Calculated properties

[optB88-vdW//r2SCAN+rVV10] bare (110) face of tungsten, reaction MoCl5 → MoCl4* + Cl* at a full inhibitor layer of benzoic acid (bound by PhCOOH → C7H5O2* + ½ H2; 2.0 per nm²), surface cell area 1.48 nm² (remark: not checked against measurements; the inhibitors move aside, over an unknown barrier): reaction energy (from the separated reactants to the adsorbed products) = -1.50 eV
[r2SCAN+rVV10] amorphous HfO2 with 6.7 OH per nm², reaction Ge2H6 → GeH2(GeH3)* + H*, 1.19 nm² cell (remark: not checked against measurements; one patch of a glass that a learned potential made; other bonds change too; the product is barely a minimum): reaction energy (from the separated reactants to the adsorbed products) = 0.78 eV
[optB88-vdW//r2SCAN+rVV10] amorphous SiO2 with 4.1 OH per nm², reaction O-H* + Ta(NtBu)(NMe2)3 → O-Ta(NtBu)(NMe2)2* + HNMe2 (Ta(NtBu)(NMe2)3 = (tert-butylimido)tris(dimethylamido)tantalum) at a full inhibitor layer of (dimethylamino)trimethylsilane (bound by SiMe3(NMe2) + H* → SiC3H9* + C2H7N; 2.8 per nm²), 1.45 nm² cell (remark: not checked against measurements; one patch of a glass that a learned potential made; the slab has a lower form): reaction energy (from the separated reactants to the adsorbed products) = 0.31 eV, reaction energy (from the separated reactants to the separated products) = 0.64 eV
[HSE06-D3(BJ)//r2SCAN+rVV10 with a ωB97M-V cluster correction] Si(110), with one H on each top Si atom, reaction Si-H* + RuCp2 → Si-Ru(C5H5)* + CpH (RuCp2 = bis(cyclopentadienyl)ruthenium), 1.25 nm² cell (remark: not checked against measurements; the gaseous product is hardly bound there): reaction energy (from the separated reactants to the adsorbed products) = 1.92 eV
[r2SCAN+rVV10] bare (0001) face of ruthenium, reaction [C5H7O2]* + HfCp2Me2 → Me* + [C5H7O2]Hf(C5H5)2Me* (HfCp2Me2 = bis(cyclopentadienyl)dimethylhafnium) at a full inhibitor layer of acetylacetone (enol) (bound by Hacac → C5H7O2* + ½ H2; 2.5 per nm²), less one molecule per cell,, surface cell area 1.57 nm² (remark: not checked against measurements): reaction energy (from the separated reactants to the adsorbed products) = -1.70 eV
[r2SCAN+rVV10] bare (110) face of molybdenum, reaction AlCl3 → AlCl2* + Cl* at a full inhibitor layer of butanethiol (bound by BuSH → C4H9S* + ½ H2; 5.9 per nm²), less one molecule per cell,, surface cell area 1.54 nm² (remark: not checked against measurements): reaction energy (from the separated reactants to the adsorbed products) = -1.96 eV
[HSE06-D3(BJ)//r2SCAN+rVV10] amorphous WO3 with 4.1 OH per nm² (a model of tungsten's native oxide), carrying the product of O-H* + Ru(EtCp)(dmpd) → O-Ru(EtCp)* + Hdmpd, reaction Ru(EtCp)* + H2 → RuH* + EtCpH, surface cell area 1.46 nm² (remark: not checked against measurements; a structure isn't fully relaxed; one patch of a glass that a learned potential made; the precursor's own reaction is doubtful): reaction energy (from the separated reactants to the separated products) = 3.52 eV, desorption energy of the gaseous product = 3.43 eV
[rev-vdW-DF2//r2SCAN+rVV10] hydroxylated wurtzite ZnO(0001) (5.6 bridging OH/nm²), reaction MoCl5 → MoCl4* + Cl* at a full inhibitor layer of (dimethylamino)trimethylsilane (bound by SiMe3(NMe2) + H* → SiC3H9* + C2H7N; 2.8 per nm²), surface cell area 1.44 nm² (remark: not checked against measurements; in the adsorbed product the ligand only bridges to the surface; the polar slab has an unscreened field): reaction energy (from the separated reactants to the adsorbed products) = 0.00 eV
[optB88-vdW//r2SCAN+rVV10] TiN (100), bare, reaction AlH3(NMe3) → AlH3* + NMe3* (AlH3(NMe3) = trihydrido(trimethylamine)aluminium) at a full inhibitor layer of aniline (bound by aniline → C6H6N* + ½ H2; 4.5 per nm²), surface cell area 1.78 nm² (remark: not checked against measurements; other bonds change too; the inhibitors move aside, over an unknown barrier): reaction energy (from the separated reactants to the adsorbed products) = 0.54 eV
[r2SCAN+rVV10] clean distorted cubic-phase TaN(100), reaction Hf(NMe2)4 → C8H23HfN4* + H* (by C-H scission, on the surface's metal atoms; Hf(NMe2)4 = tetrakis(dimethylamido)hafnium) at a full inhibitor layer of ethanol (bound by EtOH → C2H5O* + ½ H2; 7.8 per nm²), less one molecule per cell,, surface cell area 1.54 nm² (remark: not checked against measurements; a product has no bond to the surface, and might desorb; its electronic state is in doubt; the ideal slab's distortion is peculiar to this cell): reaction energy (from the separated reactants to the adsorbed products) = 0.54 eV
[r2SCAN+rVV10] wurtzite CoO(0001) with 5.7 bridging OH per nm² (a model of native cobalt oxide), reaction O-H* + Ru(tmm)(CO)3 → O-Ru(CO)3(tmm·H)* (Ru(tmm)(CO)3 = tricarbonyl(trimethylenemethane)ruthenium) at a full inhibitor layer of ethanol (bound by EtOH + OH* → C2H5O* + H2O; 5.7 per nm²), less one molecule per cell,, surface cell area 1.40 nm² (remark: not checked against measurements; a product has no bond to the surface, and might desorb; a surface atom is drawn up, over an unknown barrier; other bonds change too): reaction energy (from the separated reactants to the adsorbed products) = 1.17 eV
[HSE06-D3(BJ)//r2SCAN+rVV10] native oxide of molybdenum, modeled as amorphous MoO3 with 4.1 OH per nm², reaction Ru(EtCp)2 → C14H17Ru* + H* (by C-H scission; Ru(EtCp)2 = bis(ethylcyclopentadienyl)ruthenium) at a full inhibitor layer of (dimethylamino)trimethylsilane (bound by SiMe3(NMe2) + H* → SiC3H9* + C2H7N; 2.7 per nm²), less one molecule per cell,, surface cell area 1.46 nm² (remark: not checked against measurements; a surface atom is drawn up, over an unknown barrier; one patch of a glass that a learned potential made): reaction energy (from the separated reactants to the adsorbed products) = -0.48 eV
[r2SCAN+rVV10] bare (111) face of copper, reaction Ir(MeCp)(chd) → Ir(MeCp)* + chd* (Ir(MeCp)(chd) = (1,3-cyclohexadiene)(methylcyclopentadienyl)iridium), surface cell area 0.88 nm² (remark: not checked against measurements): reaction energy (from the separated reactants to the adsorbed products) = -1.00 eV
[HSE06-D3(BJ)//r2SCAN+rVV10] hydroxylated hexagonal La2O3(0001), with 10.0 OH per nm², reaction [C6H6N]* + HfCl4 → Cl* + [C6H6N]HfCl3 at a full inhibitor layer of aniline (bound by aniline + OH* → C6H6N* + H2O; 3.3 per nm²), 1.20 nm² cell (remark: not checked against measurements; other bonds change too; the slab has a lower form; the surface has many forms, and lower ones may exist): reaction energy (from the separated reactants to the separated products) = 0.24 eV
[r2SCAN+rVV10] amorphous Si3N4 with 4.3 NH2 and 4.3 NH per nm², carrying the product of N-H* + Ru(acac)3 → N-Ru(acac)2* + Hacac, reaction Ru(acac)2* + H2 → RuH(acac)* + Hacac, surface cell area 2.33 nm² (remark: not checked against measurements; its edge-sharing tetrahedra may be unusually reactive; one patch of a glass that a learned potential made; the slab has a lower form): reaction energy (from the separated reactants to the adsorbed products) = 0.71 eV, reaction energy (from the separated reactants to the separated products) = 1.90 eV, desorption energy of the gaseous product = 1.19 eV
[RPBE//r2SCAN+rVV10] bare Rh(111), reaction SiMe3(NMe2) → C5H14NSi* + H* (by C-H scission; SiMe3(NMe2) = (dimethylamino)trimethylsilane), 0.99 nm² cell (remark: not checked against measurements; its electronic state is in doubt; r2SCAN+rVV10's magnetism here may be an artefact): reaction energy (from the separated reactants to the adsorbed products, with the surface annealed) = 0.59 eV
[ωB97M-V//r2SCAN+rVV10] amorphous Al2O3 with 7.2 OH per nm², reaction SiMe2Cl2 → SiMe2Cl* + Cl* (with one of the surface's OH pulled off it and onto the Si in the product's settled form, so that the unit has no bond to the surface; SiMe2Cl2 = dichlorodimethylsilane), 1.11 nm² cell (remark: not checked against measurements; a product has no bond to the surface, and might desorb; one patch of a glass that a learned potential made; the slab has a lower form): reaction energy (from the separated reactants to the adsorbed products, with the surface annealed) = -1.40 eV